[r2SCAN+rVV10] SnSTe in P3m1, at 6 GPa: calculated band gap = 0.00 eV
[DFT (PBEsol)] HfPtSi in Pnma, +1.5% biaxial strain in the (001) plane: calculated band gap = 0.00 eV